Al2O3/As-terminated In0.5Ga0.5As(001), Ga vacancy (charge +1; 8.4 Å into the In0.5Ga0.5As from the interface; nearest its centre are As at 0.1 Å, As at 2.4 Å and As at 2.4 Å) in a stack
functional: PBEsol on HSE06 geometries
remark: atoms' shifts narrowly missed their lab check; one small model of the interface; the alloy is an ordered stand-in; atoms move off their sites
initial-state As 3d BE with the defect minus that without it, for one atom 0.1 Å from the defect center: 1.21 eV
defect-induced initial-state As 3d binding-energy shift averaged over 2 atoms 2.4 Å from the defect center: 0.51 eV
initial-state As 3d BE with the defect minus that without it, for one atom 2.5 Å from the defect center: 0.50 eV
defect-induced initial-state In 3d binding-energy shift averaged over 2 atoms 3.9 Å from the defect center: 0.15 eV
initial-state Ga 2p BE with the defect minus that without it, for one atom 4.0 Å from the defect center: 0.18 eV
initial-state Ga 2p BE with the defect minus that without it, for one atom 4.1 Å from the defect center: 0.17 eV